Simulation summary

Zr2Nb2Ge3 (space group C2/m)
functional: DFT-PBEsol
mean density of states in a window of roughly ±0.2 eV centred on E_F: 0.439 states/eV per atom

Ti2CrMo (space group P4/mmm), at the lattice parameters of V2CrMo
functional: r²SCAN+rVV10
mean density of states in a window of roughly ±0.2 eV centred on E_F: 0.922 states/eV per atom
Fermi velocity averaged over the Fermi surface: 4.277 10⁵ m/s
spin polarisation in the vicinity of the Fermi level: -23.15 %
largest atomic spin magnetic moment: 2.205 μB

Ta2MoS4Se2 (space group P3m1)
functional: DFT (LDA)
mean density of states in a window of roughly ±0.2 eV centred on E_F: 0.585 states/eV per atom

PtZn7 (space group Fm-3m), +1.5% biaxial strain in the (110) plane, other dimensions held
functional: DFT-r2SCAN
mean density of states in a window of roughly ±0.2 eV centred on E_F: 0.228 states/eV per atom
direction-averaged in-plane stress σ_ip (positive for tension): 3.755 GPa

As2Ga2S3Te3 (space group R3m)
functional: r²SCAN+rVV10
mean density of states in a window of roughly ±0.2 eV centred on E_F: 0.131 states/eV per atom

CaRhFeAsP (space group Imm2), shear strain of +1.5% between the [010] and [001] directions
functional: MS2
mean density of states in a window of roughly ±0.2 eV centred on E_F: 0.400 states/eV per atom

PtRu (space group R-3m)
functional: DFT-PBEsol
mean density of states in a window of roughly ±0.2 eV centred on E_F: 1.386 states/eV per atom
Fermi velocity averaged over the Fermi surface: 4.415 10⁵ m/s
VRH shear modulus G: 161.6 GPa
Young's modulus E in the Hill approximation: 414.8 GPa
elastic stiffness constant C11: 532.1 GPa
elastic stiffness constant C12: 236.8 GPa

LaPdSi2 (space group Cmcm)
functional: SG4
mean density of states in a window of roughly ±0.2 eV centred on E_F: 0.413 states/eV per atom

Hf4InGaC2 (space group R-3m)
functional: r²SCAN+SOC
mean density of states in a window of roughly ±0.2 eV centred on E_F: 0.242 states/eV per atom

V7Fe (space group I4/mmm)
functional: DFT-r2SCAN
mean density of states in a window of roughly ±0.2 eV centred on E_F: 1.074 states/eV per atom

1T-ZrTe2 (space group P-3m1)
functional: DFT-PBEsol
mean density of states in a window of roughly ±0.2 eV centred on E_F: 0.323 states/eV per atom
Fermi velocity averaged over the Fermi surface: 4.593 10⁵ m/s

Ni6AgAu (space group P4/mmm), magnetic ordering: ferromagnetic
functional: MN15-L
mean density of states in a window of roughly ±0.2 eV centred on E_F: 1.261 states/eV per atom
spin polarisation in the vicinity of the Fermi level: -79.08 %
largest atomic spin magnetic moment: 0.827 μB

Hf3ScBi2 (space group P-4m2)
functional: rSCAN
mean density of states in a window of roughly ±0.2 eV centred on E_F: 0.863 states/eV per atom

Co2GaGe (space group Fm-3m)
functional: PBEsol+SOC
mean density of states in a window of roughly ±0.2 eV centred on E_F: 0.412 states/eV per atom
largest atomic spin magnetic moment: 0.614 μB
magnitude of the largest atomic orbital magnetic moment: 0.026 μB

fluorite-type AuAl2, -1% equibiaxial strain in (111)
functional: DFT-r2SCAN
mean density of states in a window of roughly ±0.2 eV centred on E_F: 0.291 states/eV per atom
Fermi velocity averaged over the Fermi surface: 11.12 10⁵ m/s
strain energy: 2.133 meV atom⁻¹
direction-averaged in-plane stress σ_ip (positive for tension): -1.929 GPa

Ca3CuN2O (space group P4/mmm), uniaxially strained by +1% along [001]
functional: PBEsol+U
mean density of states in a window of roughly ±0.2 eV centred on E_F: 0.516 states/eV per atom

TaNb4Ru5 (space group P2/m), +0.8% uniaxial strain along [001]
functional: DFT-r2SCAN
mean density of states in a window of roughly ±0.2 eV centred on E_F: 0.618 states/eV per atom
longitudinal stress in uniaxial tension (+) or compression (−): 1.827 GPa

Ga3AlBSb5 (space group R3m)
functional: N12
mean density of states in a window of roughly ±0.2 eV centred on E_F: 0.037 states/eV per atom

LaTa2Ge2 (space group I4/mmm), +0.75% biaxial strain in the (100) plane
functional: TASK
mean density of states in a window of roughly ±0.2 eV centred on E_F: 0.262 states/eV per atom

bcc Fe (space group Im-3m), uniaxially strained by -1.6% along [111]
functional: TPSS
mean density of states in a window of roughly ±0.2 eV centred on E_F: 0.860 states/eV per atom
Fermi velocity averaged over the Fermi surface: 4.247 10⁵ m/s
spin polarisation in the vicinity of the Fermi level: 45.12 %
largest atomic spin magnetic moment: 2.274 μB
lab value: unstrained Fe (Im-3m): ordered moment = 2.18 μB (for Fe, spin moment, 3d plus 4s, neutron diffraction)

WNi2 (space group I4/mmm), on the lattice of NbNi2
functional: DFT (LDA)
mean density of states in a window of roughly ±0.2 eV centred on E_F: 0.653 states/eV per atom
Fermi velocity averaged over the Fermi surface: 1.759 10⁵ m/s

Hf4AuGeC2 (space group P-6m2), +3% (0001) biaxial strain, out-of-plane dimension fixed
functional: r²SCAN+SOC
mean density of states in a window of roughly ±0.2 eV centred on E_F: 0.438 states/eV per atom
strain energy: 33.14 meV atom⁻¹
direction-averaged in-plane stress σ_ip (positive for tension): 10.32 GPa

Zr2Hf2C3N (space group R-3m)
functional: MN12-SX
mean density of states in a window of roughly ±0.2 eV centred on E_F: 0.120 states/eV per atom

YAu2SnAl (space group P4/nmm)
functional: DFT-r2SCAN
remark: doubtful
mean density of states in a window of roughly ±0.2 eV centred on E_F: 0.267 states/eV per atom

Eu2STe (space group P4/mmm)
functional: DFT-r2SCAN
remark: doubtful: the average over energy may be far from the value at the Fermi level itself, and can even change the other way
mean density of states in a window of roughly ±0.2 eV centred on E_F: 1.699 states/eV per atom

TaRuCo2 (space group P4/mmm), uniaxially strained by +2.4% along [100]
functional: DFT-PBEsol
mean density of states in a window of roughly ±0.2 eV centred on E_F: 1.037 states/eV per atom
Fermi velocity averaged over the Fermi surface: 3.198 10⁵ m/s
strain energy: 4.976 meV atom⁻¹
longitudinal stress in uniaxial tension (+) or compression (−): 5.389 GPa

Sc5HfMn4 (space group P4/mmm)
functional: r²SCAN+rVV10
mean density of states in a window of roughly ±0.2 eV centred on E_F: 1.173 states/eV per atom
spin polarisation in the vicinity of the Fermi level: -31.37 %
largest atomic spin magnetic moment: 3.948 μB

Bi2FeScO6 (space group P4/mmm)
functional: DFT-PBEsol
remark: doubtful
mean density of states in a window of roughly ±0.2 eV centred on E_F: 0.500 states/eV per atom
largest atomic spin magnetic moment: 1.784 μB

Ti2TlN (space group R3m)
functional: DFT-HSE06
mean density of states in a window of roughly ±0.2 eV centred on E_F: 0.365 states/eV per atom
Fermi velocity averaged over the Fermi surface: 4.754 10⁵ m/s

Cs2RhI5 (space group P4/mmm)
functional: DFT-PBEsol
remark: doubtful
mean density of states in a window of roughly ±0.2 eV centred on E_F: 0.987 states/eV per atom

Ni6ZnIn (space group P-6m2)
functional: AM05
mean density of states in a window of roughly ±0.2 eV centred on E_F: 1.178 states/eV per atom
spin polarisation in the vicinity of the Fermi level: -51.79 %
largest atomic spin magnetic moment: 0.302 μB

AlB2 (space group P6/mmm), under uniaxial strain of +2% in the [1-100] direction, other dimensions fixed
functional: DFT-r2SCAN
mean density of states in a window of roughly ±0.2 eV centred on E_F: 0.116 states/eV per atom
strain energy: 6.169 meV atom⁻¹
longitudinal stress in uniaxial tension (+) or compression (−): 11.38 GPa